First-principles data

crystal, system, theory, remark, result
CHNH2* dissociation to CNH2* and H* on NiSi(010) with mixed Ni/Si termination (indexed with b < a < c), -, optB88-vdW//rev-vdW-DF2, not checked against measurements, energy of reaction with all species adsorbed separately 0.30 eV
"loss of one Br atom from adsorbed SiBr2Cl to the surface, forming SiBrCl* and Br*, on Si-terminated TaSi2(10-12)", -, optB88-vdW//rev-vdW-DF2, not checked against measurements, energy of reaction with all species adsorbed separately -0.27 eV
elementary step cyclo[CH2CH2CHCHCH]* → CpH* + H* over Mo(110), -, r²SCAN+rVV10//rev-vdW-DF2, not checked against measurements, energy of reaction with all species adsorbed separately -0.70 eV
CH3C(C)NCCH* → CH3C(C)NC* + CH* on Co/Si-terminated CoSi(100), -, r²SCAN+rVV10//rev-vdW-DF2, not checked against measurements; the slab's lower magnetic state isn't used, energy of reaction with all species adsorbed separately 0.10 eV
the reaction AlH3Cl* → AlH3* + Cl* on Al-terminated γ-TiAl(110), -, r²SCAN+rVV10//rev-vdW-DF2, this method puts whole depositions too far uphill; a bond is so stretched that an adsorbate may be little more than its pieces; the slab's lower magnetic state isn't used, energy of reaction with all species adsorbed separately 0.70 eV
"hydroxylated monoclinic ZrO2(-111), with 4.5 bridging OH per nm²", "reaction [C6H6N]* + MoCl5 → Cl* + [C6H6N]MoCl4 at a full inhibitor layer of aniline (bound by aniline + OH* → C6H6N* + H2O; 2.3 per nm²), less one molecule per cell,, 1.33 nm² cell", rev-vdW-DF2//r²SCAN+rVV10, not checked against measurements; other bonds change too, "overall reaction energy, separated reactants to separated products -0.49 eV"
reaction Cu(C2H5)* → Cu* + C2H5* on Al-terminated θ-CuAl2(001), -, rev-vdW-DF2, this method puts whole depositions too far uphill; the surface itself rearranges, energy of reaction with all species adsorbed separately -0.15 eV
the reaction SiH3SiH* → SiH3* + SiH* on Si-terminated NbSi2(10-12), -, rev-vdW-DF2, not checked against measurements, energy of reaction with all species adsorbed separately -0.37 eV